First-principles data

Ni(NH3)2C2O4 (C2/m) was studied in r2SCAN+rVV10, where its net magnetic moment μ equals 0.0 μ_B/atom.
YCo2B6 (Immm) was studied in r²SCAN, where its compression modulus equals 241 GPa.
Within PBEsol with the coupling to phonons, Zr2NiAl3 (R-3m) is found to have a Sommerfeld coefficient of 18.14 mJ/(mol K²).
Within r2SCAN+U, MgVO3 (Pnma) is found to have a compression modulus of 199 GPa.